Computed values

Calculations on Sc2V2O7 (C2/m) (spins ferromagnetic) with DFT-r2SCAN yield a net magnetic moment of 0.18 μB/atom.
Calculations on Fe3TiY2Ge4 (C222) (lattice parameters set to Y2MnFe3Ge4 values) with DFT-r2SCAN yield a net magnetic moment of 0.63 μB/atom.
Calculations on Cu3Au-type Ni3Pt (+3% axial strain in the [110] direction) with optB86b-vdW yield a net magnetic moment of 0.57 μB/atom. In the lab, unstrained Ni3Pt (Cu3Au type (L1_2), ordered, Pm-3m) shows a saturation moment per atom of 0.38 μB (annealed, ordered; extrapolated to 0 K).
Calculations on IrFeZr2 (P4/mmm) (uud state) with DFT (LDA) yield a net magnetic moment of 0.10 μB/atom.
Calculations on MoCrCaO6 (Cm) with DFT-HSE06 yield a net magnetic moment of 0.22 μB/atom.
With BEEF-vdW, we obtain for Cd3V (Pm-3m) (remark: not the ground state) a net magnetic moment of 0.76 μB/atom.
Calculations on Ta5Fe (P4/mmm) with DFT-PBEsol yield a net magnetic moment of 0.06 μB/atom.
With DFT-r2SCAN, we obtain for IrMnO4 (P2/m) (+1% (100) biaxial strain) (remark: doubtful) a net magnetic moment of 0.34 μB/atom.
Calculations on LaEuTi2O6 (P4/mmm) with DFT-PBEsol yield a net magnetic moment of 0.68 μB/atom.
Calculations on ReCaF6 (R-3) (-0.8% axial strain in the [0001] direction) with DFT-HSE06 yield a net magnetic moment of 0.38 μB/atom.
With DFT-PBEsol, we obtain for Ni3PtFe2Co2 (I4mm) a net magnetic moment of 1.41 μB/atom.
Calculations on Rb2MnCl6 (Fm-3m) (spins tetrahedral) with DFT (LDA) yield a net magnetic moment of 0.00 μB/atom.